In2GaAlN4 (space group I-4), Cd substituting for In (site 1 of 2), 25% Cd by LDA -> total spin moment per cell 0.938 μB, maximum local spin moment 0.280 μB
As₃Be₄Rb (space group P4/mmm, tetragonal), point defect Beᵢ⁰, 64-atom host supercell, chemical potentials taken from the elemental phases by r2SCAN (remark: doubtful) -> E_form 3.7 eV
Al₃Ga₄N₃P₄ (space group Cm, monoclinic), point defect V_Al⁰ (next to 1 N), 42-atom host supercell, chemical potentials taken from the elemental phases by r2SCAN -> E_form 3.9 eV
MgPdGa (space group I4mm), neutral Mg-on-Ga antisite, 27-atom cell, from the pure elements by r2SCAN -> E_form 0.2 eV
CoFeSn₂ (space group P4/mmm, tetragonal) by PBEsol -> mass density 9.815 g/cc, mean nearest-neighbour distance 2.685 Å, mean interatomic distance between cobalt and its 8 nearest neighbouring atoms 2.685 Å, mean interatomic distance between iron and its 8 nearest neighbouring atoms 2.685 Å
Mo₂S₄V (space group P1̄, triclinic) by HSE06 (remark: doubtful) -> maximum local spin moment 2.280 μB
SrMgSn (space group Pnma) by PBEsol (remark: doubtful: it includes the strain energy of another functional's geometry) -> enthalpy of formation -0.7 eV per atom
In₁₀LaLi₂Pr (space group I4/mmm, tetragonal) by optPBE-vdW -> net spin moment 0.2 μB/atom
Ba₂InO₆Re (space group Fm3̄m, cubic), point defect Pb_In, site fraction 1/4 by MS-PBEl (remark: doubtful: it includes the strain energy of another functional's geometry) -> substitutional energy 1.6 eV
Li3NbO4 (space group I-43m), As substituting for O (next to 5 Li and 1 Nb), 1 in 16 by r²SCAN+D3(BJ)-ATM -> total spin moment per cell 1 μB, maximum local spin moment 0.431 μB
In₄PdZn (space group P4/mmm, tetragonal) by PBEsol -> stiffness matrix element C33 85.64 GPa, stiffness matrix element C44 32.38 GPa, polycrystalline Poisson's ratio ν (Hill average) 0.321, polycrystalline longitudinal elastic wave velocity vl 3.545 km s⁻¹, S-wave velocity of the polycrystalline material 1.821 km s⁻¹, Debye temperature derived from elastic moduli 216.7 K
CdIn2SiAs4 (space group I-42m), neutral As vacancy, 32-atom cell, from the pure elements by r²SCAN+SOC (remark: doubtful: it includes the strain energy of another functional's geometry) -> E_form 2.9 eV
weberite-type Ag₂AlCoF₇ by r²SCAN+rVV10 -> maximum local spin moment 2.697 μB
1T-palladium diselenide, sheet, 3-layer slab by HSE06+D3(BJ) -> DOS near EF (about ±0.2 eV) 0.260 states/eV per atom
K2Ag2GeS4 (space group Fddd) by HSE06 -> calculated energy gap 2.8 eV
Cs₂H₂Pd (space group Pnnm, orthorhombic) by PBEsol -> length of lattice vector a 6.825 Å, b-axis length 8.336 Å, unit cell dimension c 5.422 Å